Computed values

gaseous Nb(NtBu)F, name: (tert-butylimido)fluoroniobium
functional: ωB97M-V//ωB97X-D3(BJ)
proportion of Nb 4d character in the vertically ionised molecular orbital: 85 %
proportion of F 2p character in the vertically ionised molecular orbital: 4 %
hole-orbital weight outside the occupied free-atom shells (vertical ionization): 7 %
root-mean-square orbital radius r_rms of the electron removed by vertical ionization: 1.3 angstrom

gaseous Nb(NMe2)4, name: tetrakis(dimethylamido)niobium
functional: ωB97M-V//ωB97X-D3(BJ)
proportion of Nb 4d character in the vertically ionised molecular orbital: 90 %
proportion of C 2p character in the vertically ionised molecular orbital: 5 %
root-mean-square orbital radius r_rms of the electron removed by vertical ionization: 1.4 angstrom